Relaxed structures from a DFT study of a Si vacancy near the interface of SiO2 on 4H-SiC(1-100)

They can include metastable forms and reference structures, such as a clean host or a free molecule. Learned potentials proposed many of the starting structures, and made any amorphous part.

A periodic cell (C80H4O69Si111, charge +4), relaxed in r2SCAN:
264
Lattice="12.3112 0 0 0 10.0772 0 -0.1149 0.7693 25.09" pbc="T T T"
Si 7.644 5.107 0.138
Si 4.552 5.262 0.15
C 7.884 7.018 0.116
C 4.667 7.181 0.15
C 1.501 7.175 0.234
H 3.058 10.028 0.168
Si 10.758 5.078 0.311
Si 1.505 5.282 0.293
C 10.737 6.98 0.302
C 6.106 4.576 1.048
Si 6.12 2.685 1.133
Si 3.05 2.781 1.097
C 9.173 4.527 1.131
Si 3.081 7.765 1.133
Si 6.161 7.798 1.118
Si 0.005 2.645 1.151
Si 9.202 2.678 1.232
C 0.008 4.538 1.167
C 3.062 4.675 1.177
Si 0.005 7.786 1.201
C 3.07 9.629 1.192
C 12.25 9.643 1.189
C 6.206 9.656 1.159
C 9.222 9.665 1.182
Si 9.234 7.82 1.264
Si 1.522 0.198 2.038
Si 4.61 0.21 2.022
C 1.551 2.087 2.025
C 4.574 2.102 1.998
Si 7.682 0.202 2.106
Si 10.754 0.198 2.109
C 7.655 2.086 2.081
C 10.766 2.084 2.082
Si -0.011 5.196 2.941
Si 3.073 5.245 2.934
Si 6.138 5.213 2.874
Si 9.201 5.204 2.915
C -0.014 7.1 2.945
C 3.084 7.137 2.916
C 6.193 7.117 2.879
C 9.239 7.108 2.962
Si 1.536 2.7 3.808
Si 4.593 2.711 3.792
Si 7.67 2.713 3.84
Si 10.759 2.705 3.844
C 1.532 4.591 3.827
C 4.611 4.602 3.8
C 7.67 4.604 3.812
C 10.748 4.596 3.822
Si 1.544 7.75 3.813
Si 4.625 7.76 3.793
C 1.519 9.632 3.823
C 4.62 9.643 3.802
Si 7.696 7.75 3.86
Si 10.783 7.744 3.871
C 7.693 9.63 3.859
C 10.753 9.623 3.868
Si -0.013 0.174 4.731
Si 3.069 0.188 4.698
Si 6.139 0.198 4.717
Si 9.218 0.199 4.748
C -0.011 2.073 4.717
C 3.065 2.08 4.694
C 6.13 2.087 4.697
C 9.219 2.095 4.736
Si 1.543 5.208 5.595
Si 4.616 5.226 5.578
Si 7.683 5.231 5.605
Si 10.748 5.22 5.603
C 1.558 7.103 5.595
C 4.638 7.125 5.571
C 7.724 7.125 5.646
C 10.786 7.111 5.671
Si -0.021 2.676 6.491
Si 3.064 2.701 6.466
Si 6.134 2.713 6.466
Si 9.22 2.71 6.518
C -0.02 4.591 6.477
C 3.076 4.591 6.485
C 6.14 4.6 6.471
C 9.227 4.624 6.516
Si 0.049 7.722 6.485
Si 3.102 7.746 6.467
Si 6.161 7.758 6.486
C -0.02 9.596 6.533
C 3.061 9.63 6.475
C 6.142 9.641 6.487
C 9.211 9.647 6.511
Si 9.257 7.785 6.558
C 4.6 2.083 7.333
C 10.763 2.048 7.417
C 1.513 2.071 7.351
C 7.67 2.095 7.366
Si 10.735 10.204 7.423
Si 1.523 10.261 7.371
Si 4.597 10.269 7.362
Si 7.666 10.284 7.386
Si -0.008 5.159 8.246
Si 6.135 5.229 8.242
C 3.09 7.108 8.244
Si 3.083 5.211 8.271
Si 9.238 5.277 8.306
C 6.173 7.125 8.251
C 9.374 7.244 8.428
Si 1.481 2.674 9.122
Si 4.592 2.713 9.089
Si 7.662 2.728 9.133
C 1.503 4.594 9.135
C 7.676 4.626 9.109
Si 1.574 7.743 9.118
C 1.465 9.607 9.134
C 4.584 9.627 9.126
Si 10.763 2.707 9.181
C 4.617 4.603 9.173
C 10.759 4.639 9.18
Si 4.637 7.748 9.16
Si 7.648 7.794 9.209
C 10.689 9.404 9.205
C 7.657 9.661 9.161
C 10.331 7.925 9.398
C 3.04 2.052 9.915
C 6.107 2.095 9.975
C 9.209 2.093 10.023
Si 3.046 10.231 10.021
Si 6.103 10.292 10.023
C -0.037 2.06 10.088
Si 12.249 10.215 10.104
Si 9.164 10.285 10.089
C 10.64 7.275 10.734
Si 1.458 5.238 10.912
Si 7.612 5.255 10.864
C 1.452 7.13 10.867
C 4.638 7.131 10.931
Si 4.625 5.235 10.998
Si 10.686 5.307 10.957
C 7.639 7.156 10.955
Si 3.011 2.718 11.623
Si 6.039 2.702 11.738
C 3.002 4.611 11.739
Si 12.207 7.81 11.717
Si 9.203 2.71 11.81
C 9.101 4.6 11.768
Si 3.075 7.728 11.759
C 3.041 9.59 11.788
C 6.11 9.701 11.784
Si -0.049 2.762 11.915
C 6.184 4.572 11.872
C 12.219 4.672 11.872
Si 6.131 7.826 11.868
Si 9.1 7.868 11.888
C -0.046 9.644 11.89
C 9.191 9.724 11.857
C 1.578 2.073 12.65
C 4.482 2.116 12.605
C 7.585 2.142 12.651
C 10.714 2.107 12.727
Si 1.543 10.237 12.714
Si 4.557 10.302 12.678
Si 7.616 10.351 12.718
Si 10.74 10.312 12.828
O 8.693 4.961 13.14
O 3.213 6.964 13.202
O 12.013 7.085 13.165
Si 2.929 5.371 13.455
O 6.359 7.501 13.476
O 8.953 7.564 13.496
Si 7.142 4.482 13.55
Si -0.018 5.521 13.577
H 10.665 2.507 13.752
O 2.071 2.573 13.935
O 7.317 2.862 13.889
O 1.476 5.334 14.139
H 4.585 9.826 14.074
Si 3.718 2.812 14.15
O 1.721 9.715 14.224
O 7.594 9.715 14.211
O 3.941 4.445 14.325
Si 7.635 8.083 14.367
O 10.802 9.834 14.375
O 11.312 5.07 14.759
O 6.629 5.147 14.88
O 4.158 2.091 15.489
O 2.788 7.731 15.742
Si 1.751 8.986 15.68
O 7.643 7.779 15.941
O 0.221 8.491 15.918
Si 11.18 9.395 15.909
Si 11.305 4.662 16.339
O 11.011 3.07 16.417
Si 6.091 5.165 16.416
O 5.06 6.413 16.477
O 9.943 8.649 16.589
O 11.524 0.591 16.815
O 2.252 10.087 16.763
Si 4.174 2.844 16.935
O 5.476 3.771 16.947
Si 3.971 7.527 16.855
O 2.944 3.884 17.08
O 0.431 4.931 17.072
O 10.096 5.432 17.06
O 4.6 9.03 17.112
O 7.403 5.263 17.297
Si 8.505 8.324 17.252
Si 11.697 2.029 17.455
O 0.932 2.433 17.69
Si 3.56 10.151 17.741
Si 1.511 3.945 17.805
O 4.141 1.576 17.942
O 7.763 9.614 17.947
Si 8.796 5.516 18.018
O 3.231 7.106 18.241
O 8.685 7.126 18.36
O 11.03 2.155 18.918
O 8.908 4.354 19.161
O 3.16 9.597 19.214
O 1.763 4.37 19.344
Si 8.021 10.193 19.469
Si 3.319 8.021 19.577
O 9.598 9.78 19.59
O 7.891 1.765 19.754
O 4.801 7.785 20.182
Si 8.567 3.211 20.289
O 11.707 8.146 20.329
Si 11.287 2.163 20.515
O 2.098 7.606 20.533
O 7.041 9.299 20.47
Si 10.703 9.382 20.683
Si 1.195 4.34 20.849
O 0.199 3.081 21.022
Si 6.125 8.062 21.042
O 11.556 10.716 21.025
O 9.9 2.759 21.103
O 0.38 5.733 21.097
Si 0.609 7.334 21.072
O 6.949 6.664 21.224
O 7.765 4.127 21.419
O 2.445 4.144 21.913
O 9.72 8.971 21.921
Si 7.784 5.591 22.103
O 9.243 6.373 22.33
O 0.568 7.906 22.597
O 5.578 8.336 22.553
Si 9.393 7.844 22.956
O 2.968 8.913 23.121
Si 2.759 4.498 23.447
Si 1.427 8.787 23.616
Si 4.515 8.921 23.586
O 4.112 5.413 23.741
O 7.319 5.437 23.678
O 0.813 10.307 23.698
O 4.971 10.492 23.749
O 7.669 0.873 23.859
O 10.519 0.852 23.889
O 1.48 5.418 23.894
O 8.078 8.248 23.937
H 10.703 5.442 23.989
O 10.574 8.142 24.083
Si 12.011 1.045 24.541
Si 6.19 1.117 24.533
Si 9.094 1.208 24.574
O 2.876 3.261 24.551
O 5.995 2.723 24.748
O -0.083 2.66 24.765
O 9.098 2.822 24.818

A periodic cell (C80H4O69Si111, net moment 2 μB), relaxed in r2SCAN:
264
Lattice="12.3112 0 0 0 10.0772 0 -0.1149 0.7693 25.09" pbc="T T T"
Si 7.615 5.162 0.19
Si 4.515 5.277 0.182
C 7.752 7.068 0.215
C 4.59 7.191 0.164
H 3.015 10.027 0.183
Si 1.464 5.291 0.328
C 1.468 7.181 0.258
Si 10.74 5.142 0.365
C 10.73 7.034 0.392
Si 6.085 2.69 1.141
Si 3.014 2.783 1.133
C 9.143 4.539 1.139
C 6.064 4.574 1.054
Si 3.036 7.762 1.143
Si 6.15 7.771 1.06
Si 9.176 2.695 1.236
Si 12.284 2.65 1.175
C 12.288 4.538 1.194
C 3.021 4.677 1.196
Si 9.203 7.757 1.216
Si 12.261 7.76 1.216
C 3.028 9.631 1.208
C 12.221 9.638 1.211
C 6.156 9.654 1.167
C 9.183 9.651 1.192
Si 4.58 0.204 2.026
C 1.516 2.089 2.046
C 4.54 2.102 2.008
Si 1.486 0.195 2.057
Si 7.654 0.187 2.098
Si 10.712 0.183 2.114
C 7.622 2.082 2.071
C 10.733 2.081 2.089
Si 6.096 5.216 2.877
Si 9.168 5.211 2.928
C 3.023 7.141 2.937
C 6.13 7.116 2.859
Si 12.266 5.204 2.971
Si 3.027 5.253 2.96
C 9.192 7.107 2.97
C 12.252 7.104 2.99
Si 1.501 2.713 3.831
Si 4.559 2.711 3.8
Si 7.641 2.701 3.83
C 4.571 4.601 3.807
C 7.629 4.588 3.8
C 10.713 4.598 3.838
Si 7.647 7.733 3.821
Si 4.58 7.754 3.784
C 1.485 9.639 3.838
C 4.581 9.642 3.806
Si 10.729 2.707 3.85
C 1.496 4.602 3.862
Si 10.707 7.734 3.901
Si 1.482 7.751 3.862
C 7.657 9.62 3.855
C 10.726 9.619 3.875
Si 3.037 0.189 4.705
Si 6.111 0.187 4.706
Si 9.195 0.173 4.745
Si 12.269 0.192 4.74
C 3.034 2.085 4.706
C 6.1 2.079 4.688
C 9.188 2.068 4.717
C 12.27 2.092 4.73
Si 1.482 5.233 5.64
Si 4.57 5.229 5.582
Si 7.639 5.214 5.58
Si 10.713 5.232 5.626
C 4.56 7.126 5.566
C 7.626 7.102 5.59
C 1.46 7.127 5.664
C 10.669 7.122 5.722
Si 3.035 2.713 6.476
Si 6.111 2.705 6.453
Si 9.2 2.68 6.493
Si 12.265 2.714 6.509
C 3.039 4.602 6.501
C 6.103 4.587 6.457
C 9.185 4.562 6.463
C 12.248 4.62 6.534
Si 3.034 7.75 6.494
Si 6.096 7.741 6.452
C -0.031 9.639 6.511
C 3.04 9.638 6.484
C 6.122 9.631 6.475
C 9.204 9.64 6.519
Si 9.072 7.755 6.612
Si 12.221 7.765 6.583
C 4.582 2.081 7.327
C 7.648 2.083 7.343
C 1.494 2.092 7.368
C 10.745 2.058 7.418
Si 10.758 10.218 7.425
Si 1.509 10.274 7.386
Si 4.587 10.265 7.352
Si 7.664 10.281 7.36
Si 6.118 5.218 8.221
Si 9.195 5.176 8.241
C 6.14 7.107 8.207
Si 3.052 5.234 8.285
Si 12.229 5.286 8.324
C 3.062 7.128 8.276
C 12.168 7.229 8.435
Si 7.745 7.768 8.951
Si 1.493 2.722 9.133
Si 4.603 2.713 9.078
Si 7.674 2.689 9.112
C 7.645 4.57 9.085
Si 4.642 7.74 9.133
C 4.618 9.623 9.117
C 7.707 9.648 9.119
Si 10.761 2.715 9.184
C 1.483 4.622 9.156
C 4.611 4.6 9.163
C 10.721 4.606 9.204
Si 1.533 7.773 9.187
C 10.832 9.469 9.204
C 1.535 9.651 9.168
C 11.11 7.924 9.379
C 3.065 2.067 9.917
C 6.12 2.07 9.954
C 9.224 2.056 10.005
Si 3.092 10.247 10.013
Si 9.266 10.234 10.02
Si 6.158 10.266 9.981
C -0.004 2.108 10.109
Si 0.015 10.278 10.097
Si 7.687 5.252 10.805
C 7.784 7.151 10.784
C 10.838 7.258 10.79
Si 1.518 5.259 10.925
C 4.719 7.126 10.913
Si 4.68 5.233 10.973
Si 10.758 5.321 10.959
C 1.582 7.148 10.957
Si 3.067 2.719 11.614
Si 6.099 2.69 11.701
C 3.068 4.607 11.747
C 9.165 4.602 11.75
Si 6.264 7.812 11.743
Si 9.263 7.851 11.745
C 6.186 9.683 11.744
Si 9.249 2.705 11.774
C 6.247 4.569 11.835
Si 3.177 7.719 11.784
Si 0.027 7.798 11.789
C 3.121 9.59 11.799
C 9.268 9.714 11.807
Si 0.006 2.779 11.921
C -0.027 4.68 11.907
C 0.03 9.653 11.892
C 1.639 2.076 12.648
C 4.55 2.107 12.594
C 7.641 2.131 12.615
Si 4.644 10.289 12.649
Si 7.7 10.335 12.643
C 10.762 2.106 12.714
Si 1.613 10.248 12.694
Si 10.8 10.308 12.785
O 8.73 4.937 13.13
O 3.358 6.945 13.236
O 12.181 7.118 13.275
O 6.527 7.449 13.353
O 9.097 7.541 13.382
Si 7.181 4.458 13.5
Si 3.022 5.361 13.451
Si 0.085 5.53 13.593
H 10.683 2.498 13.737
O 2.145 2.556 13.949
O 7.333 2.844 13.869
Si 3.791 2.792 14.129
O 7.699 9.685 14.143
H 4.696 9.826 14.052
O 1.578 5.312 14.166
Si 7.786 8.053 14.248
O 1.775 9.742 14.225
O 4.018 4.42 14.339
O 10.847 9.837 14.357
O 6.654 5.128 14.837
O 11.409 5.092 14.793
O 4.217 2.082 15.491
O 2.841 7.752 15.733
Si 1.804 9.008 15.661
O 7.764 7.771 15.847
O 0.279 8.515 15.934
Si 11.233 9.412 15.879
O 11.063 3.093 16.442
Si 11.373 4.681 16.358
Si 6.138 5.161 16.365
O 5.12 6.422 16.467
O 10.012 8.677 16.608
O 11.579 0.615 16.784
Si 4.022 7.533 16.837
O 2.313 10.1 16.759
Si 4.225 2.84 16.923
O 5.515 3.787 16.949
O 2.988 3.865 17.105
O 0.488 4.934 17.121
O 10.166 5.445 17.092
O 4.658 9.03 17.113
O 7.467 5.25 17.229
Si 8.547 8.334 17.199
Si 11.733 2.032 17.465
O 0.966 2.432 17.732
Si 3.617 10.152 17.735
Si 1.562 3.937 17.842
O 4.205 1.575 17.942
O 7.796 9.613 17.923
Si 8.828 5.522 18
O 3.263 7.107 18.211
O 8.694 7.133 18.316
O 11.042 2.127 18.916
O 8.904 4.358 19.146
O 3.204 9.594 19.203
O 1.825 4.354 19.379
Si 8.018 10.187 19.467
Si 3.333 8.009 19.56
O 9.589 9.777 19.613
O 7.893 1.775 19.755
O 4.809 7.752 20.157
Si 8.562 3.238 20.304
O 11.685 8.149 20.348
O 7.003 9.304 20.439
Si 11.285 2.15 20.519
O 2.075 7.604 20.464
Si 10.666 9.368 20.743
Si 1.205 4.34 20.871
O 0.203 3.076 20.996
O 11.537 10.71 21.039
O 9.906 2.775 21.087
O 0.382 5.732 21.066
Si 0.604 7.34 21.073
Si 6.106 8.063 21.066
O 6.937 6.676 21.245
O 7.791 4.176 21.427
O 2.426 4.143 21.952
O 9.673 8.977 21.951
Si 7.804 5.642 22.162
O 9.242 6.427 22.358
O 5.485 8.351 22.529
O 0.608 7.896 22.579
Si 9.374 7.893 23.079
O 2.919 8.954 23.128
Si 2.725 4.508 23.5
Si 4.461 8.924 23.619
O 7.311 5.462 23.713
Si 1.387 8.787 23.659
O 0.755 10.303 23.7
O 4.948 10.492 23.748
O 4.076 5.419 23.762
O 7.634 0.896 23.869
O 10.482 0.866 23.901
O 1.439 5.421 23.916
O 7.996 8.242 23.915
H 10.688 5.495 24.045
O 10.648 8.128 24.064
Si 11.969 1.034 24.58
Si 6.157 1.114 24.562
Si 9.058 1.202 24.612
O 2.84 3.261 24.576
O -0.107 2.654 24.784
O 5.945 2.725 24.75
O 9.072 2.825 24.824

A periodic cell (C80H4O69Si111, net moment 2 μB), relaxed in r2SCAN:
264
Lattice="12.3112 0 0 0 10.0772 0 -0.1149 0.7693 25.09" pbc="T T T"
Si 7.618 5.166 0.191
Si 4.52 5.28 0.186
C 7.754 7.071 0.214
C 1.482 7.183 0.249
C 4.596 7.195 0.172
H 2.998 10.032 0.202
Si 1.471 5.293 0.324
Si 10.744 5.144 0.359
C 10.736 7.037 0.384
Si 6.088 2.694 1.146
Si 3.017 2.784 1.135
C 9.147 4.542 1.136
C 6.069 4.579 1.06
Si 6.156 7.774 1.07
Si 9.178 2.698 1.234
Si 12.287 2.651 1.171
C 12.294 4.537 1.186
C 3.025 4.679 1.198
Si 3.042 7.764 1.15
Si 9.206 7.76 1.209
Si 12.275 7.761 1.198
C 3.022 9.631 1.225
C 12.225 9.639 1.209
C 6.155 9.658 1.171
C 9.184 9.655 1.192
Si 4.578 0.206 2.033
C 1.517 2.089 2.048
C 4.542 2.104 2.012
Si 1.477 0.195 2.075
Si 7.654 0.191 2.098
Si 10.715 0.188 2.111
C 7.625 2.088 2.075
C 10.735 2.082 2.083
Si 6.103 5.22 2.885
Si 9.174 5.214 2.923
C 3.034 7.142 2.946
C 6.143 7.12 2.876
Si 12.275 5.203 2.959
Si 3.033 5.254 2.962
C 9.201 7.11 2.96
C 12.277 7.104 2.958
Si 1.501 2.709 3.832
Si 4.56 2.713 3.805
Si 7.643 2.708 3.834
Si 10.732 2.704 3.845
C 4.577 4.604 3.813
C 7.638 4.598 3.809
C 10.72 4.592 3.824
Si 7.665 7.738 3.835
Si 10.739 7.735 3.847
Si 4.59 7.756 3.799
C 4.575 9.644 3.814
C 1.5 4.601 3.858
Si 1.488 7.751 3.862
C 1.467 9.638 3.867
C 7.654 9.625 3.853
C 10.723 9.622 3.87
Si 3.028 0.189 4.717
Si 6.107 0.19 4.707
Si 9.19 0.181 4.739
C 3.033 2.084 4.709
C 6.101 2.083 4.692
C 9.191 2.079 4.723
C 12.268 2.082 4.729
Si 12.239 0.187 4.78
Si 1.492 5.233 5.635
Si 4.58 5.231 5.59
Si 7.655 5.229 5.595
Si 10.732 5.227 5.602
C 4.585 7.128 5.588
C 7.682 7.119 5.628
C 10.74 7.116 5.612
C 1.472 7.131 5.663
Si 3.033 2.71 6.479
Si 6.115 2.707 6.457
Si 9.199 2.711 6.494
Si 12.267 2.71 6.497
C 3.045 4.601 6.502
C 6.115 4.593 6.466
C 9.2 4.597 6.483
C 12.26 4.599 6.509
Si 6.13 7.748 6.479
Si 9.242 7.745 6.533
Si 3.039 7.751 6.501
C 3.019 9.638 6.495
C 6.105 9.634 6.473
C 9.184 9.627 6.498
Si 12.217 7.751 6.572
C 12.207 9.637 6.602
C 4.58 2.082 7.328
C 7.654 2.078 7.344
C 1.489 2.086 7.371
C 10.739 2.107 7.404
Si 1.478 10.269 7.404
Si 4.572 10.264 7.356
Si 7.645 10.259 7.35
Si 10.627 10.301 7.506
Si 6.132 5.228 8.233
C 6.178 7.119 8.242
Si 3.054 5.234 8.286
Si 9.232 5.216 8.267
Si 12.248 5.222 8.295
C 3.033 7.129 8.283
C 9.394 7.13 8.359
C 12.094 7.135 8.392
Si 1.504 2.718 9.134
Si 4.602 2.711 9.078
Si 7.675 2.709 9.107
C 7.667 4.596 9.089
Si 4.633 7.737 9.146
Si 7.743 7.752 9.14
C 4.608 9.619 9.118
C 7.704 9.63 9.11
Si 10.771 2.725 9.184
C 1.496 4.606 9.151
C 4.615 4.603 9.167
C 10.735 4.581 9.204
C 10.732 7.409 9.153
Si 1.456 7.752 9.178
C 1.499 9.637 9.173
C 3.065 2.055 9.918
C 6.123 2.07 9.946
Si 9.334 10.298 9.852
C 9.22 2.093 9.992
Si 3.074 10.233 10.016
Si 6.156 10.262 9.974
C 0.013 2.144 10.12
Si 0.018 10.333 10.134
C 10.757 7.167 10.714
Si 7.665 5.237 10.833
Si 1.498 5.242 10.92
C 1.545 7.131 10.944
C 4.69 7.118 10.929
C 7.703 7.132 10.902
Si 4.663 5.225 10.982
Si 10.74 5.254 10.978
Si 3.051 2.707 11.617
Si 6.087 2.677 11.697
C 3.047 4.598 11.75
Si -0.041 7.775 11.703
Si 9.236 7.825 11.73
C 6.174 9.676 11.737
C 9.313 9.691 11.684
Si 9.239 2.688 11.766
C 6.227 4.549 11.846
C 9.144 4.573 11.763
Si 3.14 7.712 11.777
Si 6.214 7.804 11.81
C 3.111 9.579 11.797
Si 0.004 2.768 11.933
C -0.038 4.655 11.916
C 0.025 9.628 11.893
C 4.537 2.103 12.595
C 7.636 2.112 12.587
Si 4.636 10.286 12.65
Si 7.723 10.324 12.567
C 1.628 2.055 12.656
C 10.751 2.082 12.702
Si 1.606 10.224 12.698
Si 10.795 10.283 12.753
O 8.718 4.924 13.144
O 3.324 6.946 13.232
O 12.072 7.103 13.193
O 6.473 7.492 13.43
O 9.08 7.553 13.374
Si 7.174 4.423 13.507
Si 2.988 5.363 13.451
Si 0.042 5.539 13.577
H 10.668 2.462 13.731
O 7.34 2.805 13.858
O 2.132 2.546 13.953
Si 3.777 2.794 14.131
O 7.763 9.71 14.081
H 4.691 9.821 14.051
O 1.538 5.348 14.155
Si 7.783 8.081 14.249
O 1.791 9.727 14.23
O 3.979 4.425 14.344
O 10.826 9.811 14.33
O 6.626 5.091 14.834
O 11.384 5.115 14.797
O 4.223 2.093 15.492
O 2.837 7.738 15.745
Si 1.802 8.995 15.666
O 7.764 7.819 15.848
O 0.27 8.509 15.918
Si 11.229 9.417 15.856
O 11.056 3.116 16.448
Si 11.374 4.702 16.361
Si 6.14 5.153 16.37
O 5.128 6.418 16.474
O 10.017 8.703 16.623
O 11.596 0.639 16.725
Si 4.026 7.526 16.842
O 2.305 10.088 16.766
Si 4.229 2.842 16.928
O 5.523 3.785 16.975
O 2.995 3.872 17.106
O 0.5 4.948 17.109
O 10.185 5.474 17.117
O 4.657 9.028 17.112
O 7.489 5.256 17.199
Si 8.548 8.359 17.205
Si 11.738 2.039 17.446
O 0.968 2.444 17.719
Si 3.614 10.147 17.735
Si 1.566 3.947 17.835
O 4.2 1.571 17.94
O 7.793 9.634 17.929
Si 8.831 5.539 17.999
O 3.273 7.101 18.22
O 8.682 7.15 18.315
O 11.052 2.102 18.902
O 8.894 4.373 19.144
O 3.205 9.592 19.205
O 1.827 4.363 19.374
Si 8.017 10.198 19.474
Si 3.335 8.008 19.565
O 9.587 9.782 19.616
O 7.893 1.785 19.761
O 4.809 7.758 20.17
Si 8.564 3.248 20.302
O 11.682 8.148 20.352
O 7.004 9.312 20.446
Si 11.291 2.147 20.506
O 2.073 7.603 20.463
Si 10.665 9.37 20.744
Si 1.209 4.341 20.867
O 0.212 3.072 20.98
O 11.537 10.711 21.041
O 9.917 2.787 21.069
O 0.383 5.731 21.068
Si 0.603 7.339 21.074
Si 6.11 8.069 21.073
O 6.939 6.679 21.246
O 7.796 4.179 21.432
O 9.667 8.982 21.95
O 2.429 4.143 21.95
Si 7.805 5.645 22.164
O 9.243 6.429 22.359
O 5.497 8.354 22.539
O 0.613 7.898 22.579
Si 9.372 7.897 23.077
O 2.929 8.956 23.123
Si 2.731 4.508 23.498
Si 4.468 8.928 23.624
O 7.31 5.466 23.714
Si 1.398 8.789 23.655
O 0.761 10.303 23.699
O 4.082 5.421 23.764
O 4.948 10.498 23.752
O 7.634 0.899 23.872
O 10.486 0.869 23.902
O 1.446 5.423 23.913
O 7.995 8.245 23.913
H 10.689 5.496 24.04
O 10.649 8.131 24.056
Si 11.975 1.036 24.578
Si 6.158 1.119 24.566
Si 9.06 1.205 24.612
O 2.844 3.263 24.577
O -0.101 2.656 24.78
O 5.948 2.729 24.756
O 9.072 2.828 24.823
